Crystal  Symmetry  Functional  Remark  Alloy formation enthalpy from the Amm2 parent compounds MgLu$_{3}$Rh$_{3}$Zn$_{2}$ and MgLu$_{3}$Rh$_{3}$Cu$_{2}$ [meV per atom]
monoclinic MgLu$_{3}$Rh$_{3}$ZnCu  #6  BEEF-vdW  doubtful: it includes the strain energy of another functional's geometry  -4.873